First-principles data

r²SCAN+rVV10 predicts that HfZrSnO5 (Pnma) has a theoretical minimum direct energy gap of 2.11 eV.
derived from AFQMC on cohesion (with the RPA's size correction) gives defect chalcopyrite zinc selenogallate an electron correlation contribution to the cohesive energy of 1.39 eV per atom.
r²SCAN+DMFT at 600 K with U = 3.2 eV and J = 0.39 eV gives the indium osmium technetium oxide In4Os3TcO14 (#166) (u: 3.2, j: 0.39, double counting: following, bands: r2scan, kelvin: 600) a share of the density of states projected onto magnetic ions at the poorer gap edge in dynamical mean-field theory (0 if there is no gap or a wide band sets it) of 0.00 %.
r²SCAN+rVV10 predicts that the niobium molybdenum telluride Nb2MoTe4 (#2) has an atomic volume of 23.7 Å³ per atom.
r²SCAN+U+rVV10 predicts that Zn2CoF6 (Pbcn) has a theoretical minimum direct energy gap of 3.56 eV.
r2SCAN meta-GGA gives lithium hexafluoroantimonate(V) (#148) a net magnetization of 0.00 μB per atom.
r2SCAN meta-GGA predicts that Sc2NiCu (P21/m) has an atomic volume of 17.0 Å³ per atom.
r2SCAN meta-GGA predicts that the (100) surface of SrTa2H7 (I41md) has a WF of 3.60 eV.
r²SCAN+rVV10 predicts that the (11-20) face of potassium calcium yttrium telluride K3CaY3Te7 (#160) has an ionization potential of 4.36 eV.
r²SCAN+U gives Ni5SnO4(BO3)2 (Pnma) an E_f of -1.79 eV per atom.
r²SCAN+rVV10 gives Zn3SnSe5 (P3m1) a volumetric mass density of 5.50 g/cm³, an energy relative to competing phases of 25 meV per atom and a cohesive energy E_c of 3.12 eV per atom.
r2SCAN meta-GGA predicts that the hafnium telluride HfTe (#109) has a B_0 of 110 GPa.
r²SCAN+rVV10 gives the silver mercury indium telluride AgHg2InTe4 (#111) an atomic volume of 34.1 Å³ per atom.
r²SCAN+U gives CoMnO2(BO3) (P21/c) a net magnetization of 0.38 μB per atom.
r²SCAN0 gives magnesia (#225) a theoretical minimum direct energy gap of 8.11 eV, a volumetric mass density of 3.68 g/cm³ and an energy relative to competing phases of -1614 meV per atom. Experiment gives it a band gap of 7.8 eV (rock-salt, approximate) and a density of 3.58 g/cm³ (Irtran 5).
HSE06 hybrid DFT predicts that Y4Zr4O5N4I6 (P-4m2) has a theoretical minimum direct energy gap of 2.43 eV and a theoretical SOC-corrected band gap of 2.18 eV.